TASK gives interstitial H near the Ge(001)/GeO2 interface (6.3 Å into the Ge from interface 1, bonded to 2 Ge at charge +1, bonded to 1 Ge at charge -1) (remark: one site in one model; its depth differs with its charge; the same calculation in HSE06 missed its lab check) an energy of the +1/-1 charge transition level above the valence-band maximum of germanium of 0.28 eV.